TaPO5 [#129], neutral phosphorus vacancy defect, 28-atom simulation cell by PBEsol → net spin moment of the cell 5 μB
rock-salt SnTe [Fm-3m], Co substituting for Sn, 1 in 16 by PBEsol → net spin moment of the cell 3 μB, largest spin moment on one atom 1.876 μB
AlB2P2As [#4], neutral phosphorus vacancy defect (next to 4 B), 48-atom simulation cell by LDA → net spin moment of the cell 0.980 μB, largest spin moment on one atom 0.100 μB
ZnTlCl3 [#9], tellurium on the chlorine site (site 2 of 3), 1 in every 18 substituted by r2SCAN → net spin moment of the cell 1 μB, largest spin moment on one atom 0.444 μB
ScSbO4 [#14], neutral antimony vacancy defect, 24-atom simulation cell by PBEsol → net spin moment of the cell 5 μB, largest spin moment on one atom 1.017 μB
CrO2 [#62], sulfur on the oxygen site (site 2 of 2), doped with 12.5% sulfur by M06-SX (remark: doubtful: the k-mesh, or the interpolation on it, may be too coarse) → net spin moment of the cell 8.857 μB
Li2PbF6 [R3], Mn substituting for Li (site 1 of 2), 1 in 8 by PBEsol → net spin moment of the cell 5.936 μB, largest spin moment on one atom 2.775 μB
NaSO2Br [#11], neutral sulfur-on-bromine antisite defect, 30-atom simulation cell by r2SCAN → net spin moment of the cell 0.999 μB, largest spin moment on one atom 0.188 μB
TiZrHfS6 [#156], antimony on the sulfur site (site 6 of 6), 1 in every 24 substituted by rVV10 (remark: doubtful: the moment doesn't fit the electron count, so bands are partly filled on this k-mesh) → net spin moment of the cell 0.515 μB, largest spin moment on one atom 0.133 μB
CaMnP2O7 [P-1], N substituting for O (site 7 of 7), 1 in 28 by r2SCAN → net spin moment of the cell 19 μB, largest spin moment on one atom 4.589 μB
MnY2S4 [#141], indium on the yttrium site, 1 in every 8 substituted by mBEEF → net spin moment of the cell 20 μB, largest spin moment on one atom 4.467 μB
ordered Hf0.75Zr0.25S1.25Se0.75 [#156], vanadium on the hafnium site (site 2 of 3), 1 in every 9 substituted by r²SCAN+D3(BJ)-ATM (remark: doubtful: the moment doesn't fit the electron count, so bands are partly filled on this k-mesh) → net spin moment of the cell 1.208 μB, largest spin moment on one atom 1.361 μB
CmO2 [#225], chlorine on the oxygen site, 1 in every 16 substituted by LDA+U → net spin moment of the cell 49 μB, largest spin moment on one atom 6.452 μB
ordered Ga0.25Al0.75P0.5As0.5 [#156], neutral aluminum vacancy defect (next to 1 As and 3 P), 32-atom simulation cell by r²SCAN+D4 (remark: doubtful: the moment doesn't fit the electron count, so bands are partly filled on this k-mesh) → net spin moment of the cell 1.556 μB, largest spin moment on one atom 0.294 μB
Ga2In5As7 [#160], germanium on the gallium site (site 1 of 2), doped with 25% germanium by PBEsol (remark: doubtful) → net spin moment of the cell 0.112 μB, largest spin moment on one atom 0.030 μB
CdAl8Mn3Si [#8], dopants far apart by r2SCAN (remark: doubtful: the moment doesn't fit the electron count, so bands are partly filled on this k-mesh) → net spin moment of the cell 10.64 μB, largest spin moment on one atom 2.180 μB